Simulation summary

When NiAsP (space group P21/c) is calculated with DFT (r2SCAN), the volume is 15 Å³ per atom.